With SevenNet-0 (machine-learned potential), we obtain for NiPt<sub>3</sub>Fe<sub>4</sub> (C2/m) an energy of formation of -0.1 eV per atom.

Calculations on GeSc<sub>2</sub>Te<sub>4</sub> (I-4m2) with DFT (LDA) (remark: doubtful: it includes the strain energy of another functional's geometry) yield an energy of formation of -0.8 eV per atom.

With DFT-PBEsol, we obtain for ZnSrC<sub>2</sub>O<sub>6</sub> (R-3) an energy of formation of -1.9 eV per atom.

Calculations on Zr<sub>2</sub>HfS<sub>6</sub> (P-31m) with rev-vdW-DF2 yield an energy of formation of -1.7 eV per atom.